a freestanding (111)-oriented monoclinic HfO2 (P21/c) thin film with a thickness of 3 cation layers (H2O coverage of 4 per 49 Å² on each side) was studied in one-shot HSE06 on r2SCAN+rVV10 orbitals and geometries (remark: not checked against measurements), where its formation energy relative to monoclinic P21/c bulk and gas-phase H2O at 0 K equals -35.6 meV per cation.
a freestanding Hf0.5Zr0.5O2 membrane with (101) faces and 5 cation layers, derived from the tetragonal P42/nmc polymorph (indices in the a, b, c = 3.6, 3.6, 5.2 Å setting, Hf/Zr alternating plane by plane, after adsorption of 5 H2O per side per 45 Å² cell) was studied in r2SCAN on r2SCAN+rVV10 geometries (remark: not checked against measurements), where its formation energy relative to monoclinic P21/c bulk and gas-phase H2O at 0 K equals -43.6 meV per cation and its E_rel of the parent crystal (reference: bulk monoclinic P21/c) equals 114.1 meV per cation.